Simulation summary

r2SCAN predicts that ordered Ba0.5Sr0.5Te2O6 [Amm2] (remark: doubtful: the cell and its end members may not have kept one structure) has a ΔH_mix relative to BaTe2O6 (Cmcm) and SrTe2O6 (Cmcm) of 1.672 meV/atom.